Simulation summary

ordered Ba₀.₅Sr₀.₅NbO₃ (Fm3̄m) | MACE-MPA-0 (machine-learned potential) | Debye temperature from elastic wave velocities 479.6 K
C1 Hf1 Nb1 (Pmn2₁) | BEEF-vdW | cell volume per atom 15 Å^3/atom
scheelite-type zirconium silicate, +0.8% biaxial strain in the (001) plane | HSE06+BSE | binding energy of the lowest zero-momentum exciton 0.788 eV | E_opt (first bright exciton) 5.252 eV | refractive index n at 589 nm with electron-hole interaction 2.121 [measured: unstrained ZrSiO4 (zircon, I41/amd): refractive index 1.925 (at 589 nm)]
Ca1 Mg1 Rh3 Sr1 (R3m) | DFT-PBEsol | cell volume per atom 19 Å^3/atom